Calculated properties

Task: estimate the PBEsol result for HfIn2Zn (I-4m2).
Answer: DOS within ~0.2 eV of EF 0.643 states/eV per atom, ⟨vF⟩ 4.963 10⁵ m/s, arithmetic mean of the Voigt and Reuss shear moduli 44.80 GPa, Young's modulus (Voigt–Reuss–Hill average) 115.7 GPa, stiffness matrix element C11 135.9 GPa and stiffness matrix element C12 96.89 GPa

Task: estimate the r2SCAN result for Ag3Ga (Pm-3m).
Answer: DOS within ~0.2 eV of EF 0.310 states/eV per atom, ⟨vF⟩ 11.59 10⁵ m/s, arithmetic mean of the Voigt and Reuss shear moduli 22.50 GPa, Young's modulus (Voigt–Reuss–Hill average) 62.67 GPa, stiffness matrix element C11 109.7 GPa and stiffness matrix element C12 91.57 GPa

Q: What does HSE06 give for YZrF6 (Fm-3m)?
A: The DOS within ~0.2 eV of EF is 0.820 states/eV per atom.

Q: What does HSE06 give for Ag2LaPtGa (I4mm) (on the lattice of Mg2LaPtGa)?
A: The DOS within ~0.2 eV of EF is 0.388 states/eV per atom.